Calculated properties

amorphous Al44Hf31Ga25 oxide
functional: r2SCAN+rVV10
remark: a learned potential made the glass
mass density ρ_m: 5.906 g/cm3
elastic modulus (E): 134 GPa
mean coordination of the cations: 5.11
mean bond length: 1.940 angstrom
formation energy per atom (E_form): -3.09 eV atom⁻¹

amorphous Fe62B24Co7Hf7
functional: r²SCAN
remark: a learned potential made the glass
mass density ρ_m: 8.298 g/cm3
mean bond length: 2.479 angstrom
formation energy per atom (E_form): -0.0532 eV atom⁻¹